Computed values

C7H5Cl2NO2 (P-1) by LDA (remark: doubtful: it includes the strain energy of another functional's geometry) → formation energy -0.3 eV/atom
SrAuBi (P63/mmc) by r2SCAN → elastic constant C44 18.99 GPa, Poisson's ratio (Hill average) 0.279, longitudinal speed of sound in a polycrystal 2.967 km/s, transverse speed of sound in a polycrystal 1.643 km/s, elastic Debye temperature 175.3 K
Sn2Ge5Se7 (R-3m), (0001)-plane biaxial strain: -3% by r2SCAN → strain normal to the (0001) plane 2.684 %
Cs2TcF6 (P-3m1) by LDA (remark: doubtful: it includes the strain energy of another functional's geometry) → formation energy -2.8 eV/atom
K2CaCd2Te4 (C2/m) by MACE-MPA-0+D3(BJ) (machine-learned potential) → lowest optical phonon at the zone centre (negative if imaginary) 38.33 cm⁻¹
Ta3WC3 (R3m) by PBEsol → density of states within about 0.2 eV of the Fermi level 0.451 states/eV per atom
Mg2Cd6S7Se (P3m1) by HSE06 → calculated smallest direct gap 2.009 eV, median energy of the optical transitions 7.085 eV
SnSiO4 (P312), (0001)-plane biaxial strain: +1.5% by CHGNet 0.3.0 (machine-learned potential) → energy relative to the unstrained cell 3.484 meV/atom, mean in-plane stress, positive in tension 1.989 GPa